{"formula": "MnTiVSe4", "sg": "P1", "case": "hafnium-on-titanium substitution, 1 in 4", "xc": "PBEsol", "remark": "doubtful: it relaxed to a cell whose proportions differ from the given one's by over 8%", "density of states N(E) averaged over approximately EF ± 0.4 eV [states/eV per atom]": 0.491, "total spin magnetic moment of the cell [μ_B]": 0.059, "maximum spin magnetic moment on a single atom [μ_B]": 3.784}
{"formula": "HfZrSn2Se8", "sg": "P3m1", "case": "S substituting for Se (site 7 of 8), 1 in 32", "xc": "PET-OMat-S (machine-learned potential)", "remark": "doubtful: it includes the strain energy of another functional's geometry", "energy of substitution [eV]": -0.32}
{"formula": "Ta2CrC3", "sg": "P-3m1", "case": "hafnium-on-chromium substitution, 1 in 8", "xc": "r2SCAN+rVV10", "remark": "doubtful: it includes the strain energy of another functional's geometry", "energy of substitution [eV]": -2.11}
{"formula": "HfPtGe(001) surface", "sg": "Pnma", "case": "15.3 Å film", "xc": "LDA", "E_vac − EF [eV]": 4.48}